Simulation summary

## dissociative electron ionisation of an isolated ZrCl₂Br molecule into ZrClBr⁺, atomic chlorine and 2 outgoing electrons
r2SCAN-D4//ωB97X-D3(BJ) results
remark: not checked against measurements
thermochemical onset at 0 K: 12.42 eV

## amorphous InGaZnO4 with 6.9 OH per nm², surface O atom (bonded to Zn and Ga, and to C of the adsorbate; 0.5 Å below the adsorbate-free surface's top heavy atom) beside intact adsorbed C2H4, coverage 0.86 per nm²
HSE06 ΔSCF on r2SCAN+rVV10 geometries results
remark: its lab check passed, but had no case like this; one small patch, and a learned potential made the glass; the surface is metastable, as it has a lower form; a bond of the surface opens
O 1s core ionization energy (relative to the vacuum level of the surface with no adsorbate, calibrated using one experimental peak): 536.28 eV
O 1s chemical shift referenced to the substrate's own O 1s line: 1.74 eV

## beta-Si₃N₄ (space group No. 176), Au dopant on a Si site (Au(Si)), charge +1, spin 1, about C1 symmetry, nucleus: Au with 4 N at 1.94 to 2.14 Å, part of the defect, 1.94 Å from the atom with the most spin
DD-PBE0 on HSE06 geometries results
integrated spin magnetization in the atom's Voronoi volume: 0.331 electrons

## zinc-blende Si₀.₅Ge₀.₅ (space group No. 216), Cu dopant on a Si site (Cu(Si)), an ordered alloy, charge -2, spin 1/2, about Cs symmetry, nucleus: Ge with 4 Si at 2.40 to 2.41 Å, 3.99 Å from the atom with the most spin, mean of 2 alike
HSE06 results
remark: the isotropic part lacks core polarization
⁷³Ge hyperfine principal value A1 (ordered by increasing magnitude): -7.08 MHz
⁷³Ge principal hyperfine coupling constant of intermediate magnitude: -7.30 MHz
germanium-73 hyperfine interaction along the principal axis of strongest coupling: -12.0 MHz

## aqueous cleavage of the Si-O bond of Si(OH)2-O in the ring Si(OH)2O(SiH2O)3 (a cluster model of SiO2) by H3PO4, 3 additional explicit H₂O, etchant at 1 mol L⁻¹, associative reaction path
ωB97M-V/SMD//B3LYP-D4 results
remark: this method missed its lab check
ΔE_elec of the product complex vs. separated reactants: -42.3 kJ/mol

## gas-phase dissociation Te(NMe2) → Te + NMe2
ωB97M-V//ωB97X-D3(BJ) results
remark: not checked against measurements
energy required to break the bond at T = 0 K: 1.83 eV

## electron-impact ion-pair formation from gas-phase VBr₂ giving VBr⁺ and Br⁻
ωB97M-V//ωB97X-D3(BJ) results
remark: not checked against measurements
thermochemical onset at 0 K: 8.13 eV

## a-InZnO (In:Zn = 1:5), O atom (bonded to 4 Zn; 3.55 Å from the defect) at interstitial H (charge -1; as H on metal; nearest metals Zn at 1.6 Å, In at 2.1 Å, Zn at 2.6 Å, Zn at 3.2 Å and Zn at 3.2 Å)
r²SCAN results
remark: not checked against measurements; a learned potential made the glass; usually not the lowest form at this charge; without the cell's charged background, about 0.2 eV higher per unit of positive charge; with the core hole its sign may differ
initial-state contribution to the O 1s binding energy shift from the average over O atoms in the defect-free film: 0.19 eV
O 1s binding energy shift in the initial-state approximation, relative to the same atom without the defect: 0.00 eV